Simulation summary

Compound, System, Method, Remark, Result
the reaction CH3CH(CH3)CH3* → CH3CH(CH2)CH3* + H* on Al-terminated Al3Ta(110), -, RPBE//rev-vdW-DF2, "the reactant is unbound in this method, so this means little", "forward barrier Ea,fwd, referenced to the adsorbed reactant 1.82 eV"
amorphous SiO2 surface bearing 4.1 OH groups per nm², "reaction phenol → OPh* + H* (by O-H scission, opening one of the surface's Si-O bonds), 1.45 nm² of surface per supercell", r²SCAN+rVV10, one patch of a glass that a learned potential made; the slab has a lower form, dTS(H–O) of the bond formed in the reaction 1.19 Å; dTS(O–Si) of the bond formed in the reaction 1.83 Å; dTS(O–H) of the bond cleaved in the reaction 1.20 Å; dTS(O–Si) of the bond cleaved in the reaction 1.87 Å; lower bound on ν_imag of the transition state 934 cm^-1
the gas-phase abstraction SiH2I2 + Cl → SiHI2 + HCl, -, ωB97M-V//ωB97X-D3(BJ), -, Eckart tunneling coefficient of the highest-lying transition state at 100 °C 1; Eckart tunneling coefficient of the highest-lying transition state at 200 °C 1; Eckart tunneling coefficient of the highest-lying transition state at 300 °C 1; Eckart tunneling coefficient of the highest-lying transition state at 400 °C 1
As in place of one Mo atom 5.2 Å below the Mo(111) surface, -, rev-vdW-DF2, -, z(As) − z(top atoms of clean surface) -5.17 Å; off-centre displacement of the arsenic atom 0.02 Å; distance between As and the closest Mo atom 2.66 Å; Bader charge on As -0.69 e; maximum relaxation distance of any host atom 0.03 Å